Computed values

formula & space group & system & theory & result & measured \\
\hline
PtAgC4N4 & Cmcm & - & mTASK & electronic DOS in a window of about ±0.4 eV centered on the Fermi energy 0.268 states/eV per atom & - \\
TiFePt2 & Fmmm, No. 69 & - & LDA & electronic DOS in a window of about ±0.4 eV centered on the Fermi energy 0.768 states/eV per atom; spin polarization around the Fermi energy -44.28 %; maximum atom-resolved spin moment 2.452 Bohr magnetons & - \\
As4Se3O4 & Amm2, No. 38 & - & r2SCAN+D3(BJ) & electronic DOS in a window of about ±0.4 eV centered on the Fermi energy 0.072 states/eV per atom & - \\
Ca2NiSbO6 & Fm-3m, No. 225 & - & HSE06 & electronic DOS in a window of about ±0.4 eV centered on the Fermi energy 0.122 states/eV per atom; maximum zone-centre phonon frequency ω_max of the modelled cell 788.8 cm⁻¹ & - \\
TiN & - & - & PBEsol & electronic DOS in a window of about ±0.4 eV centered on the Fermi energy 0.406 states/eV per atom; shear modulus (VRH average) 205.8 GPa; aggregate Young's modulus Y (VRH) 503.2 GPa; elastic stiffness c11 664.4 GPa; elastic stiffness c12 120.8 GPa; elastic stiffness c44 170.7 GPa & shear modulus 192 GPa (cubic), Young's modulus 350 GPa, C11 631 GPa (cubic), C12 165 GPa (cubic), C44 163 GPa (cubic) \\
CaMgAu2 & C2/m, No. 12 & - & SG4 & electronic DOS in a window of about ±0.4 eV centered on the Fermi energy 0.435 states/eV per atom & - \\
WF5 & C2/c, No. 15 & +2.4% isotropic strain within the (001) plane & rVV10 & electronic DOS in a window of about ±0.4 eV centered on the Fermi energy 0.586 states/eV per atom; ΔE vs. the undeformed cell 1.516 meV per atom; average in-plane stress (tensile positive) 0.680 GPa & - \\
TiAlMoNi & Cmm2 & - & PBEsol & electronic DOS in a window of about ±0.4 eV centered on the Fermi energy 0.862 states/eV per atom; maximum zone-centre phonon frequency ω_max of the modelled cell 344.3 cm⁻¹ & - \\
La2Ru4Si3GeN2 & Amm2 & - & PBEsol & electronic DOS in a window of about ±0.4 eV centered on the Fermi energy 0.424 states/eV per atom; maximum zone-centre phonon frequency ω_max of the modelled cell 953.4 cm⁻¹ & - \\
CuAl2-type Cr2B & - & - & WC & electronic DOS in a window of about ±0.4 eV centered on the Fermi energy 0.830 states/eV per atom & - \\
Hf2Te5Se & Pm & - & rVV10 & electronic DOS in a window of about ±0.4 eV centered on the Fermi energy 0.338 states/eV per atom; shear modulus (VRH average) 18.89 GPa; aggregate Young's modulus Y (VRH) 48.61 GPa; maximum zone-centre phonon frequency ω_max of the modelled cell 186.2 cm⁻¹; energy of mixing ΔE_mix (reference states: HfSe3 and HfTe3, both in space group P21/m) 5.316 meV per atom; Poisson's ratio (Hill) 0.287 & - \\
Ca2ZnNi2 & C2/m, No. 12 & - & r2SCAN & electronic DOS in a window of about ±0.4 eV centered on the Fermi energy 0.531 states/eV per atom & - \\
beta-MoGe2 & I4/mmm, No. 139 & - & r2SCAN+SOC & electronic DOS in a window of about ±0.4 eV centered on the Fermi energy 0.200 states/eV per atom & - \\
HfTe2 & C2/m & - & rVV10 & electronic DOS in a window of about ±0.4 eV centered on the Fermi energy 0.280 states/eV per atom & - \\
Ta5V & P2/m, No. 10 & - & HISS & electronic DOS in a window of about ±0.4 eV centered on the Fermi energy 0.943 states/eV per atom & - \\
Pd2B & Pnnm, No. 58 & - & optPBE-vdW & electronic DOS in a window of about ±0.4 eV centered on the Fermi energy 0.281 states/eV per atom & - \\
BaTiP2 & C2/m, No. 12 & - & optB88-vdW & electronic DOS in a window of about ±0.4 eV centered on the Fermi energy 0.335 states/eV per atom & - \\
PtPd2Al & I4/mcm, No. 140 & - & r2SCAN & electronic DOS in a window of about ±0.4 eV centered on the Fermi energy 0.545 states/eV per atom & - \\
CoSn2 & I4/mcm, No. 140 & - & BEEF-vdW & electronic DOS in a window of about ±0.4 eV centered on the Fermi energy 0.636 states/eV per atom & - \\
Mg3Zn3Y4Mn2 & I4/mmm, No. 139 & - & r2SCAN & electronic DOS in a window of about ±0.4 eV centered on the Fermi energy 0.628 states/eV per atom; spin polarization around the Fermi energy -23.05 %; maximum zone-centre phonon frequency ω_max of the modelled cell 261.5 cm⁻¹; maximum atom-resolved spin moment 4.294 Bohr magnetons & - \\
Mg2YSi2 & P4/mmm & - & HSE12 & electronic DOS in a window of about ±0.4 eV centered on the Fermi energy 0.239 states/eV per atom & - \\
La3Te2O & C2/m & - & HSE06 & electronic DOS in a window of about ±0.4 eV centered on the Fermi energy 0.369 states/eV per atom & - \\
Ta3AgAu2 & C2/m & - & vdW-DF2 & electronic DOS in a window of about ±0.4 eV centered on the Fermi energy 0.805 states/eV per atom & - \\
Al5InAs6 & P-31m & -3% uniaxial strain along [1-100] & SCAN & electronic DOS in a window of about ±0.4 eV centered on the Fermi energy 0.264 states/eV per atom & - \\